{"compound": "LuInO3", "space_group": "No. 74", "method": "HSE06", "mean distance to the nearest neighbour [Å]": 2.122, "lattice constant a [Å]": 5.717, "lattice constant b [Å]": 8.462, "lattice constant c [Å]": 5.451, "mean distance from the In site to its 6 nearest neighbours [Å]": 2.169}
{"compound": "Cs5F4Cl", "space_group": "No. 12", "system": "shear strain of +3.38% between the [100] and [010] directions", "method": "r2SCAN", "mean distance to the nearest neighbour [Å]": 2.991, "shortest distance from F to its first shell of neighbours [Å]": 2.908, "longest distance from F to its first shell of neighbours [Å]": 3.346}